Q: What does r2SCAN give for La6CoRhPt2 (space group R3, #146)?
A: The average net Bader charge per La atom is 1.15 e, the average net Bader charge per Co atom is -1.51 e, the average net Bader charge per Rh atom is -1.69 e and the average net Bader charge per Pt atom is -1.85 e.

Q: What does r2SCAN give for Y4NiSn8 (space group Pmm2, #25)?
A: The average net Bader charge per Y atom is 1.58 e, the average net Bader charge per Ni atom is -0.69 e and the average net Bader charge per Sn atom is -0.70 e.

Task: estimate the r2SCAN+rVV10 result for KGdTe4 (space group P4/nbm).
Answer: average net Bader charge per K atom 0.80 e, average net Bader charge per Gd atom 1.71 e and average net Bader charge per Te atom -0.63 e

Q: What does r2SCAN+U give for KScPuBr6 (space group P-31c, #163)?
A: The average net Bader charge per K atom is 0.87 e, the average net Bader charge per Sc atom is 1.86 e, the average net Bader charge per Pu atom is 1.64 e and the average net Bader charge per Br atom is -0.73 e.

Task: estimate the r2SCAN result for SrCaGaSi (space group Amm2, #38).
Answer: average net Bader charge per Sr atom 1.32 e, average net Bader charge per Ca atom 1.35 e, average net Bader charge per Ga atom -1.13 e and average net Bader charge per Si atom -1.54 e

Task: estimate the r2SCAN+rVV10 result for La8P3OSe4 (space group R-3m).
Answer: average net Bader charge per La atom 1.60 e, average net Bader charge per P atom -1.88 e, average net Bader charge per O atom -1.49 e and average net Bader charge per Se atom -1.42 e

Task: estimate the r2SCAN result for Ag2Sc2ZrS6 (space group P-31m, #162).
Answer: average net Bader charge per Ag atom 0.52 e, average net Bader charge per Sc atom 1.85 e, average net Bader charge per Zr atom 2.19 e and average net Bader charge per S atom -1.15 e

Q: What does r2SCAN+rVV10 give for C23H22O5 (space group P1, #1)?
A: The average net Bader charge per C atom is 0.19 e, the average net Bader charge per H atom is 0.07 e and the average net Bader charge per O atom is -1.19 e.

Task: estimate the r2SCAN result for CaNi6Al12 (space group R-3m, #166).
Answer: average net Bader charge per Ca atom 1.39 e, average net Bader charge per Ni atom -3.04 e and average net Bader charge per Al atom 1.40 e

Task: estimate the r2SCAN+U result for Sr2CrO4 (space group Pnma, #62).
Answer: average net Bader charge per Sr atom 1.62 e, average net Bader charge per Cr atom 1.90 e and average net Bader charge per O atom -1.29 e

Q: What does r2SCAN+rVV10 give for BaLaCl4 (space group C2/c, #15)?
A: The average net Bader charge per Ba atom is 1.61 e, the average net Bader charge per La atom is 1.56 e and the average net Bader charge per Cl atom is -0.79 e.

Q: What does r2SCAN+rVV10 give for Li3ScPu2Te6 (space group C2/m)?
A: The average net Bader charge per Li atom is 0.90 e, the average net Bader charge per Sc atom is 1.71 e, the average net Bader charge per Pu atom is 1.59 e and the average net Bader charge per Te atom is -1.27 e.